First-principles data

| compound | system | theory | remark | result |
|---|---|---|---|---|
| reaction Ru(CH2CHCH2)2(cod)* → Ru(CH2CHCH2)(cod)* + CH2CHCH2* on Ru(0001) precovered with 1.9 CH2CHCH2 per nm² | 1.59 nm² cell, cod: 1,5-cyclooctadiene | rev-vdW-DF2 | this method missed its lab check on clean surfaces' barriers; the path may rise further; a lower path may have been missed; only an estimate, as no saddle converged | activation barrier from the adsorbed reactant 0.37 eV |
| AlCl₃* → AlCl₂* + Cl* on Al/Co-terminated CoAl(110) with 3.3 preadsorbed CH₂CHCH₂ per nm² | 0.91 nm² cell | rev-vdW-DF2 | this method missed its lab check on clean surfaces' barriers; the barrier may be too high, as the path starts above the reactants' lowest state; the saddle has no imaginary mode on a rigid slab; the layer rearranges into a higher form than its reference, and a lower one may exist | activation barrier from the adsorbed reactant 0.66 eV; energy of the transition state relative to the gas-phase reactant -1.65 eV |
| surface step SiClOCH(CH₃)₂* → CH₃CH(CH₃)O* + SiCl* on silicon/titanium-terminated C54-TiSi₂(131), cell axes a < b < c | - | r2SCAN+rVV10//rev-vdW-DF2 | the same calculation in rev-vdW-DF2 missed its lab check | activation barrier from the adsorbed reactant 0.52 eV |
| reaction Rh(acac)(cod)* → Rh(cod)* + acac* on Rh(111) precovered with 11.4 Al per nm² | 1.57 nm² cell, acac: acetylacetonate, cod: 1,5-cyclooctadiene | RPBE//rev-vdW-DF2 | a bond is so stretched that an adsorbate may be little more than its pieces; the layer has a lower arrangement that the search missed; the search may have missed a lower arrangement of the layer; the top lies below the separated reactants or products | activation barrier from the adsorbed reactant -0.01 eV |
| reaction Ni(iPr-amd)2* → Ni(CH3CH(CH3)NC(CH2)NCH(CH3)CH3)(iPr-amd)* + H* on Ni/Si-terminated NiSi(111) precovered with 3.9 CH3 per nm² | 1.54 nm² cell, iPr-amd: N,N'-diisopropylacetamidinate | r2SCAN+rVV10//rev-vdW-DF2 | the same calculation in rev-vdW-DF2 missed its lab check on clean surfaces' barriers; an adsorbed state may be short-lived; the surface itself rearranges; the layer rearranges into a higher form than its reference, and a lower one may exist | activation barrier from the adsorbed reactant 1.27 eV |
| CHCCCHCHO(ads) → CHCCCHCO(ads) + H(ads) on the Ir(100) surface | - | optB88-vdW//rev-vdW-DF2 | the same calculation in rev-vdW-DF2 missed its lab check | activation barrier from the adsorbed reactant 0.65 eV |
| H₂O(a) → OH(a) + H(a) on the Mo(110) surface with a preadsorbed chlorine density of 5.3 atoms/nm² | 1.12 nm² cell | optB88-vdW//rev-vdW-DF2 | the same calculation in rev-vdW-DF2 missed its lab check on clean surfaces' barriers | activation barrier from the adsorbed reactant 0.82 eV; reverse activation barrier from the separately adsorbed products 1.87 eV; energy of the transition state less that on the clean surface, both relative to the gas 0.45 eV |
| RuH₂(PF₃)₄* dissociation to RuH(PF₃)₄* + H* on the RuAl(110) surface exposing both Al and Ru | - | optB88-vdW//rev-vdW-DF2 | the same calculation in rev-vdW-DF2 missed its lab check; a pose with a barely broken bond is lower; an earlier saddle may be higher; further bonds break past the saddle; the top lies below the separated reactants or products | activation barrier from the adsorbed reactant -0.01 eV |
| reaction Hf(CH3O)(MeCp)* → Hf(MeCp)* + CH3O* on Hf/N-terminated HfN(100) | - | r2SCAN+rVV10//rev-vdW-DF2 | the same calculation in rev-vdW-DF2 missed its lab check | activation barrier from the adsorbed reactant 1.66 eV |
| elementary step Ni(CH₂CHCH₂)₂* → Ni(CH₂CHCH₂)* + CH₂CHCH₂* on NiAl(110) (Al/Ni termination) precovered with 10.7 H per nm² | 0.94 nm² cell | RPBE//rev-vdW-DF2 | the layer rearranges into a higher form than its reference, and a lower one may exist; the reactant is unbound in this method, so this means little; the top lies below the separated reactants or products | activation barrier from the adsorbed reactant -0.06 eV |
| reaction P(CH₃)₂* → PCH₃* + CH₃* on Al/Cu-terminated η2-CuAl(001) (axes b < c < a) | - | optB88-vdW//rev-vdW-DF2 | the same calculation in rev-vdW-DF2 missed its lab check | activation barrier from the adsorbed reactant 1.83 eV |
| SiH₃Cl(ads) → SiH₂Cl(ads) + H(ads) on Si-terminated IrSi(011), axes b < a < c, at an F precoverage of 10.2 nm⁻² | 1.57 nm² cell | r2SCAN+rVV10//rev-vdW-DF2 | the same calculation in rev-vdW-DF2 missed its lab check on clean surfaces' barriers; the surface itself rearranges; the layer rearranges into a lower form than its reference; an adsorbed state may be short-lived; it may split as it lands; the layer has a lower arrangement that the search missed; the saddle has no imaginary mode on a rigid slab; counts from the reactant's rearranged layer; the top may be too high, as its layer is in a higher form than the reactant's; the search may have missed a lower arrangement of the layer; may include a further rebuilding of the surface; DFT didn't follow the whole path | activation barrier from the adsorbed reactant 0.03 eV |
| SiH₂Cl₂(ads) → SiH₂Cl(ads) + Cl(ads) on Si-terminated PtSi(011), axes b < a < c, at an Pt precoverage of 17.7 nm⁻² | 1.58 nm² cell | r2SCAN+rVV10//rev-vdW-DF2 | the same calculation in rev-vdW-DF2 missed its lab check on clean surfaces' barriers; an adsorbed state may be short-lived; it may split as it lands; the path may rise further; only an estimate, as no saddle converged; further bonds break past the saddle | activation barrier from the adsorbed reactant 0.15 eV |
| reaction Hacac* → acac* + H* on Al/Cu-terminated θ-CuAl2(101) | Hacac: acetylacetone (enol), acac: acetylacetonate | r2SCAN+rVV10//rev-vdW-DF2 | the same calculation in rev-vdW-DF2 missed its lab check | activation barrier from the adsorbed reactant 0.37 eV; energy of the transition state relative to the gas-phase reactant -1.05 eV |